1. BiNiTe (bismuth nickel telluride) [P213]: Meep, on r2SCAN+rVV10 extinction ratio of the wire grid at 193 nm 14.7 dB, optical transmission through the wire-grid polarizer (WGP) at 193 nm 27 %
2. Ag2BeSiS4 [I-4]: HSE06 calculated direct gap E_g^dir 3.56 eV, calculated SOC-corrected band gap 3.42 eV